Simulation summary

crystal, space group, case, theory, remark, result
VCrPt4, Pmmm, -3% uniaxial strain along [010], r2SCAN meta-GGA, doubtful, "density of states within about 0.2 eV of the Fermi level 0.753 states/eV per atom; spin polarisation near the Fermi level 22.75 %; largest spin moment on one atom 2.794 μB; energy relative to the unstrained cell 6.619 meV/atom; uniaxial stress, positive in tension -4.636 GPa"
SnIn, P4/mmm, under an applied pressure of 4 GPa, HSE06 hybrid DFT, -, density of states within about 0.2 eV of the Fermi level 0.424 states/eV per atom; mean Fermi velocity 12.55 10⁵ m/s
L12 ZrAl3, Pm-3m, at 6 GPa, HSE06 hybrid DFT, -, density of states within about 0.2 eV of the Fermi level 0.438 states/eV per atom; mean Fermi velocity 7.390 10⁵ m/s
MoNiGe, Imma, -, r2SCAN meta-GGA, -, "density of states within about 0.2 eV of the Fermi level 0.600 states/eV per atom; Drude plasma energy (mean over directions) 2.922 eV; resistivity times mean free path, ρλ (mean over directions) 18.13 10⁻¹⁶ Ω m²"
InTi3, I4/mmm, -, GGA-PBEsol, -, "density of states within about 0.2 eV of the Fermi level 0.955 states/eV per atom; mean Fermi velocity 2.397 10⁵ m/s; Drude plasma energy (mean over directions) 3.214 eV; Drude plasma energy (in the basal plane) 3.708 eV; Drude plasma energy (along c) 1.867 eV; resistivity times mean free path, ρλ (mean over directions) 14.56 10⁻¹⁶ Ω m²"
CuHg3, I4/mmm, -, r2SCAN meta-GGA, -, density of states within about 0.2 eV of the Fermi level 0.315 states/eV per atom
InMoHf2, P4/mmm, under an applied pressure of 4 GPa, GGA-PBEsol, -, density of states within about 0.2 eV of the Fermi level 0.551 states/eV per atom; mean Fermi velocity 4.350 10⁵ m/s
TaVCSe2, P3m1, -0.75% biaxial strain parallel to (11-20), vdW-DF-C09, -, "density of states within about 0.2 eV of the Fermi level 0.220 states/eV per atom; energy relative to the unstrained cell 1.150 meV/atom; mean in-plane stress, positive in tension -1.560 GPa"
CuBa2, I4/mmm, -, GGA-PBEsol, -, density of states within about 0.2 eV of the Fermi level 0.810 states/eV per atom; mean Fermi velocity 4.116 10⁵ m/s
AuLa2Sr, P4mm, -, HSE06 hybrid DFT, -, density of states within about 0.2 eV of the Fermi level 1.018 states/eV per atom
InAlBi2, Pmmn, on the lattice of InAlSb2, BEEF-vdW, -, density of states within about 0.2 eV of the Fermi level 0.433 states/eV per atom
Sc2Ru3Sn, Cmmm, -, GGA-PBEsol, -, "density of states within about 0.2 eV of the Fermi level 0.693 states/eV per atom; shear modulus (Hill average) 77.96 GPa; Young's modulus (Hill average) 203.6 GPa; Drude plasma energy (mean over directions) 4.830 eV; resistivity times mean free path, ρλ (mean over directions) 10.89 10⁻¹⁶ Ω m²; Poisson's ratio (Hill average) 0.306"
Au3RhHf2, P4mm, +0.5% uniaxial deformation along [110], LAK, -, density of states within about 0.2 eV of the Fermi level 0.407 states/eV per atom
Sc3Se2S2, C2/m, +3% biaxial strain parallel to (001), AM05, -, density of states within about 0.2 eV of the Fermi level 0.330 states/eV per atom
Mo2V5, I4/mmm, under an applied pressure of 5 GPa, vdW-DF3-opt1, -, density of states within about 0.2 eV of the Fermi level 1.136 states/eV per atom
Sn2Ir2Mg, P-3m1, -0.75% biaxial strain parallel to (11-20), r2SCAN+rVV10, -, density of states within about 0.2 eV of the Fermi level 0.378 states/eV per atom
Zr2NbC, Cmcm, +3% biaxial strain parallel to (010), HSEsol, -, "density of states within about 0.2 eV of the Fermi level 0.714 states/eV per atom; energy relative to the unstrained cell 26.11 meV/atom; mean in-plane stress, positive in tension 7.965 GPa"
Ag2LaMg, Fm-3m, -, DFT-LDA, -, density of states within about 0.2 eV of the Fermi level 0.910 states/eV per atom; mean Fermi velocity 4.113 10⁵ m/s
Al5N2P2Sb, R3m, +1.5% uniaxial deformation along [11-20], r2SCAN+SOC, doubtful, density of states within about 0.2 eV of the Fermi level 0.161 states/eV per atom
W5Mo4, I4/mmm, -, r2SCAN+D3(BJ)-ATM+SOC, -, density of states within about 0.2 eV of the Fermi level 0.438 states/eV per atom
Au3LaB, Pm-3m, -, HSE06 hybrid DFT, -, density of states within about 0.2 eV of the Fermi level 0.374 states/eV per atom; shear modulus (Hill average) 17.22 GPa; Young's modulus (Hill average) 49.29 GPa; elastic constant C11 179.9 GPa; elastic constant C12 88.29 GPa; elastic constant C44 7.68 GPa
AuF2, Cmce, -1% uniaxial deformation along [001], vdW-DF2, -, "density of states within about 0.2 eV of the Fermi level 0.622 states/eV per atom; energy relative to the unstrained cell 0.122 meV/atom; uniaxial stress, positive in tension -0.217 GPa"
AlHf2C, R3m, -, GGA-PBEsol, -, density of states within about 0.2 eV of the Fermi level 0.294 states/eV per atom; mean Fermi velocity 5.306 10⁵ m/s; shear modulus (Hill average) 105.9 GPa; Young's modulus (Hill average) 254.5 GPa; elastic constant C11 298.3 GPa; elastic constant C12 70.02 GPa
Ni2Ta, P6/mmm, in the unit cell of MoNi2, r2SCAN+rVV10, -, density of states within about 0.2 eV of the Fermi level 1.048 states/eV per atom; mean Fermi velocity 4.007 10⁵ m/s; largest spin moment on one atom 0.000 μB
AlNi2Ti, P4/mmm, -, HSEsol+SOC, -, density of states within about 0.2 eV of the Fermi level 0.559 states/eV per atom; mean Fermi velocity 4.607 10⁵ m/s
Pt2Ti, Cmcm, -, AM05, -, density of states within about 0.2 eV of the Fermi level 0.856 states/eV per atom
Bi2Cd2Mg, P-3m1, -, AM05, -, density of states within about 0.2 eV of the Fermi level 0.296 states/eV per atom
Al3Pt2Pd, P4/mmm, -, OFR2, -, density of states within about 0.2 eV of the Fermi level 0.309 states/eV per atom
ZnCu3W2, P4/mmm, in the unit cell of W2Ir3Zn, MS2, -, density of states within about 0.2 eV of the Fermi level 0.414 states/eV per atom
Zn3Ni2Sr, P6/mmm, -, MS0, -, density of states within about 0.2 eV of the Fermi level 0.506 states/eV per atom
ZnMoN2, P63mc, -, DFT-LDA, -, density of states within about 0.2 eV of the Fermi level 0.034 states/eV per atom
Si5C, I-4m2, +0.75% biaxial strain in the (001) plane, GFN1-xTB (tight binding), -, "density of states within about 0.2 eV of the Fermi level 0.058 states/eV per atom; energy relative to the unstrained cell 1.026 meV/atom; mean in-plane stress, positive in tension 1.310 GPa"